| Formula | Symmetry | System | Method | Remark | Defect formation enthalpy ΔH_f [eV] |
|---|---|---|---|---|---|
| Y2ZnAl | Fm-3m | neutral Al vacancy, 32-atom cell, from the pure elements | LDA | doubtful: it includes the strain energy of another functional's geometry | 2.03 |
| LaPtAlSi2 | I4mm | neutral La interstitial, 45-atom cell, from the pure elements | GGA-PBEsol | - | 4.27 |